Simulation summary

Formula, Space group, Theory, R2SCAN gap without the coupling [eV], expt.
Mg(HF2)2, "Fddd, no. 70", DFT (r2SCAN), 8.45, -
(NO)(BrOF4), Pnma, DFT (r2SCAN), 2.92, -
RbLi2PaBr8, "C2/m, no. 12", DFT (r2SCAN), 1.39, -
C20H13Br2P, "P-1, no. 2", DFT (r2SCAN), 3.04, -
C20H26FNO2, "P1, no. 1", DFT (r2SCAN), 4.40, -
Na2LiAlSb2, "Ibam, no. 72", DFT (r2SCAN), 0.94, -
vacancy-ordered double perovskite Cs2PdBr6, -, DFT (r2SCAN), 0.77, "band gap 1.6 eV (vacancy-ordered perovskite, direct)"
C13H6CrO5, "P-1, no. 2", DFT (r2SCAN), 1.20, -
Na6BrCl5, "C2/m, no. 12", DFT (r2SCAN), 5.64, -
K4AsBr, I41/amd, DFT (r2SCAN), 0.47, -
BiInF4, "I41/amd, no. 141", DFT (r2SCAN), 2.47, -
C16H15NO3S2, "P-1, no. 2", DFT (r2SCAN), 2.67, -
CsPbAsO4, "P21/m, no. 11", DFT (r2SCAN), 3.98, -
BaSrSn2Se4, "P2/m, no. 10", DFT (r2SCAN), 1.29, -
K2CaCeO4, "P2/m, no. 10", DFT (r2SCAN), 2.44, -
InAlO3, "R-3, no. 148", DFT (r2SCAN), 3.34, -
Sn3(AsO4)F3, "R3, no. 146", DFT (r2SCAN), 4.04, -
TaIrCuGa, "F-43m, no. 216", DFT (r2SCAN), 0.55, -
Cd2TeSe, P-4m2, DFT (r2SCAN), 0.96, -
LiIn3As2Se2, "P-4m2, no. 115", DFT (r2SCAN), 0.82, -
Ca2GeAs2, "Cmc21, no. 36", DFT (r2SCAN), 0.34, -
NaPaN2, "R-3m, no. 166", DFT (r2SCAN), 2.24, -
C19H14F2O5, "P-1, no. 2", DFT (r2SCAN), 2.85, -
NaSc(CN2)2, "Pbcn, no. 60", DFT (r2SCAN), 3.45, -
C6H6F4N4O8, P21/c, DFT (r2SCAN), 4.38, -
TlVO(SO4)2, "P212121, no. 19", DFT (r2SCAN), 1.77, -
Ca3P4, "Fdd2, no. 43", DFT (r2SCAN), 1.09, -
Li2SnSiS4, "Cm, no. 8", DFT (r2SCAN), 2.44, -
AgC3N2H6S, "P-1, no. 2", DFT (r2SCAN), 3.46, -
BaC2O4, P-1, DFT (r2SCAN), 3.57, -
BiCuGe2O6, "C2/c, no. 15", DFT (r2SCAN), 1.54, -
C13H21Cl2Ir, "P-1, no. 2", DFT (r2SCAN), 2.80, -